Simulation summary

## SrLaAlTiO₆ (#216)
r2SCAN results
compression modulus: 199 GPa

## Rb₂BaSi₂Te₂O₁₂ (#148)
r2SCAN+rVV10 results
compression modulus: 94 GPa